OH-terminated α-cristobalite SiO2(101) with 4.9 single Si-OH groups per nm², loss peak (mostly the bend of CH bonded to two C and Hf) in the infrared difference spectrum (after less before, reacting groups only, field normal to the surface, 20 cm-1 line width) of the step O-Hf(C5H5)(OH)2* + H2O → O-Hf(OH)3* + CpH (earlier: HfCp(NMe2)3 binds at O-H and loses NMe2 as HNMe2, then H2O replaces the grafted group's NMe2 with OH, releasing HNMe2 (twice)), A_cell = 1.6 nm²; r²SCAN+rVV10 (remark: such values missed their lab check in r2SCAN+rVV10; the product may have lower forms); band position (harmonic approximation): 1463 cm⁻¹